Computed values

According to RPBE at r2SCAN's lattice, interstitial potassium adjacent to substitutional aluminum on the silicon site (K(i)–Al(Si)) in quartz (silicon(IV) oxide) [P3221] (charge state 0, C1 symmetry) has a mean distance from Al to 3 O neighbours (for the defect's Al) of 1.738 Å. At the RPBE at r2SCAN's lattice level, substitutional aluminum on the hafnium site (Al(Hf)) in ordered Hf0.5Zr0.5O2 [Pc] (C1-symmetric defect in the -1 charge state, polar orthorhombic host with alternating hafnium and zirconium (001) planes) shows a mean distance from Al to 3 O neighbours (for the defect's Al, 96-site cell, one k-point) of 1.933 Å. At the PBEsol at r2SCAN's lattice level, substitutional hafnium on the yttrium site adjacent to substitutional aluminum on the yttrium site (Hf(Y)–Al(Y)) in cubic yttrium sesquioxide (charge state +1, C1 symmetry) (remark: the structure may be metastable in r2SCAN) shows a mean distance from Al to 3 O neighbours (for the defect's Al) of 1.846 Å.